Calculated properties

Compound	Space group	Functional	Remark	E_f [eV atom⁻¹]	experiment
TiMo3Te8	P-6m2	LDA	-	-0.31	-
SbCoO3	Pnma	PBE+U	-	-1.46	-
TiFeO3	Cmcm	GGA-PBEsol	doubtful: it includes the strain energy of another functional's geometry	-2.15	TiFeO3 (ilmenite, R-3): formation enthalpy = -1233.3 kJ/mol (298 K)
CaZnO2	P3m1	GGA-PBE	doubtful: it includes the strain energy of another functional's geometry	-2.03	-
GeSiCSn	R3m	rVV10	-	0.22	-
GaScBN3	P3m1	PET-OMAD-S (machine-learned potential)	-	-0.76	-
Sn2Ge2SSe7	Cm	SCAN	doubtful: it includes the strain energy of another functional's geometry	-0.22	-
RuPdNi2Si4	Pm	GGA-PBEsol	-	-0.61	-